Zinc at the aluminum position in Rh5Al [Cmmm] (1/6 substitution) was studied in r2SCAN+rVV10+SOC (remark: doubtful: it includes the strain energy of another functional's geometry), where its ΔE_sub equals 1.38 eV.

Within DFT-PBEsol, the (1 0 0) face of NbMoO4 [I-4m2] (4.0 Å slab) is found to have an E_surf of 1.09 J/m².

CdHg5O6 [P-1] was studied in r2SCAN+D3(BJ) (remark: doubtful), where its hole effective mass (harmonic mean over directions) equals 1.156 m₀.

Within GW (G0W0 from HSE06), CaH2ZnSiO5 [Cc] is found to have a calculated widest band gap in the vicinity of the Fermi level of 6.862 eV and a calculated occupied-unoccupied gap of 6.862 eV.

A neutral vacant zirconium site (site 1 of 2) in Zr2WMoC4 [P2/m] (supercell of 32 atoms) was studied in DFT-r2SCAN, where its density of states within about 0.4 eV of the Fermi energy equals 0.302 states/eV per atom.

Within DFT-HSE06, tellurium at the arsenic position in B4PAsSb2 [Pmm2] (1/8 substitution) is found to have a calculated widest band gap in the vicinity of the Fermi level of 0.737 eV and a calculated occupied-unoccupied gap of 0.000 eV.

Within GAM, lutetium at the magnesium position in ilmenite-type MgGeO3 [R-3] (1/8 substitution) (remark: doubtful: it includes the strain energy of another functional's geometry) is found to have a ΔE_sub of 0.77 eV.

A neutral N vacancy (site 3 of 3) in Ga5AlN5As [P3] (36-atom cell, from the pure elements) was studied in r2SCAN+rVV10 (remark: doubtful: it includes the strain energy of another functional's geometry), where its formation energy E_f equals 3.37 eV.

The (1 0 0) face of RuCrO4 [Cmmm] (12.6 Å slab) was studied in optB86b-vdW (remark: doubtful: it includes the strain energy of another functional's geometry), where its E_surf equals 1.65 J/m².

Within DFT-r2SCAN, the (1 0 0) face of HfZr5N5 [C2/m] (9.6 Å slab) (remark: doubtful) is found to have a density of states within about 0.2 eV of the Fermi energy of 0.458 states/eV per atom.

Within DFT-r2SCAN, lutetium at the scandium position in Rb2YScSe4 [P2/m] (1/4 substitution) is found to have a unit-cell edge length a of 7.172 angstrom, a lattice parameter b of 4.139 angstrom, a cell parameter along the c axis of 8.279 angstrom, an average distance from the dopant site to its 6 nearest neighbors of 2.843 angstrom and an atomic volume change ΔΩ/Ω_0 of 0.797 %.

Within DFT (LDA), Ti8InPbSn2 [Imm2] (remark: doubtful: it includes the strain energy of another functional's geometry) is found to have an E_form of -0.26 eV/atom.

Within SOGGA, a neutral native rhodium interstitial in Ba6RhSb2 [P31m] (relative to the pure elements, supercell of 27 atoms) (remark: doubtful: it includes the strain energy of another functional's geometry) is found to have a formation energy E_f of -0.43 eV.

Within DFT-r2SCAN, sulfur at the nitrogen position in Ga5NPAs3 [Imm2] (1/5 substitution) is found to have a unit-cell edge length a of 3.865 angstrom, a lattice parameter b of 3.866 angstrom, a cell parameter along the c axis of 26.84 angstrom, an average distance from the dopant site to its 4 nearest neighbors of 2.553 angstrom and an atomic volume change ΔΩ/Ω_0 of 2.593 %.

Within DFT-r2SCAN, a neutral indium antisite on the bismuth site (site 2 of 2) in In12SnBi3 [P4/mmm] (supercell of 32 atoms) (remark: doubtful) is found to have a density of states within about 0.4 eV of the Fermi energy of 0.438 states/eV per atom.

Within SG4, a neutral Pb vacancy in Ba3ScPb2O9 [P-3m1] (30-atom cell) (remark: doubtful: the cell, or its vacuum, may be too small for this result) is found to have a density of states within about 0.4 eV of the Fermi energy of 0.563 states/eV per atom.

La3Rh9B2Ge [P-3m1] was studied in DFT-HSE06, where its compression modulus equals 164 GPa.

Within DFT-r2SCAN, a neutral native selenium interstitial in Sc6BSe5 [C2/m] (supercell of 36 atoms) is found to have a maximum displacement of a host atom from its unrelaxed position of 0.848 angstrom.

Within PET-OMat-S (machine-learned potential), tin at the lead position in PbClBr [Pnma] (1/8 substitution) is found to have a ΔE_sub of 0.46 eV.

A neutral vacant silicon site (site 11 of 14) in SnGeSi14 [P1] (supercell of 48 atoms) was studied in BEEF-vdW, where its calculated occupied-unoccupied gap equals 0.000 eV.

The (0 1 0) face of Zr2TiGeO8 [Cmmm] (10.0 Å slab) was studied in DFT-r2SCAN, where its E_surf equals 1.12 J/m².

Within r2SCAN+D3(BJ)-ATM, the (1 1 0) face of Li3NbO4 [Pmn21] (8.5 Å slab) is found to have an E_surf of 0.70 J/m².

Within DFT-r2SCAN, tin at the magnesium position in SrMgCu2Si2 [P-3m1] (1/4 substitution) is found to have a ΔE_sub of 1.69 eV.

The (1 0 0) face of ZrPd2Zn2 [P4/mbm] (11.0 Å slab) was studied in DFT-r2SCAN, where its density of states within about 0.2 eV of the Fermi energy equals 0.670 states/eV per atom.